{"compound": "Ca3BPO3", "space_group": "P63/mmc", "system": "Ge substituting for B, 1 in 6", "method": "mBEEF", "remark": "doubtful: it includes the strain energy of another functional's geometry", "substitution energy [eV]": 4.62}
{"compound": "AuPtCa2 (100)", "space_group": "P21/m", "system": "10.8 Å thick", "method": "GGA-PBEsol", "surface energy per unit area [J/m²]": 0.61}
{"compound": "Ag2CoNb4", "space_group": "Cmmm", "method": "r²SCAN", "mass per unit volume [g/cm3]": 9.265, "mean nearest-neighbor separation [Å]": 2.582, "lattice constant a [Å]": 5.185, "b [Å]": 8.848, "lattice constant c [Å]": 5.050, "average distance between Co and its 12 nearest neighbours [Å]": 2.788}
{"compound": "cubic CdCsCl3", "space_group": "Pm-3m", "system": "neutral vacant Cs site (VCs), 40 atoms per supercell", "method": "r²SCAN", "remark": "doubtful", "net μ_spin per cell [μB]": 0.996}